Calculated properties

PET-MAD, harmonic, on a structure that the potential relaxed and DFT didn't run on La3AgO5 (P21/m) finished: lowest optical phonon at Γ (negative if imaginary) by a learned potential = 12 cm⁻¹, highest phonon at Γ without the LO shift by a learned potential = 546 cm⁻¹, lowest phonon among the waves that double the cell (negative if imaginary) by a learned potential = 6 cm⁻¹, most imaginary phonon (negative, or 0 if there is none) by a learned potential = 0 cm⁻¹, top of the phonon spectrum by a learned potential = 599 cm⁻¹, mean phonon frequency by a learned potential = 246 cm⁻¹
r²SCAN+rVV10 run on PbCrO4 (P21/c), (010) surface, no spin finished: surface energy = 0.4 J/m2
r²SCAN+U+rVV10 run on Fe3TaO7 (C2/m) finished: calculated least direct gap = 1.77 eV
the RPA on the spins' coupling (on r²SCAN+U's orbitals) run on NiFe2O4 (I212121) finished: lead of parallel spins by the RPA = -190 meV per magnetic atom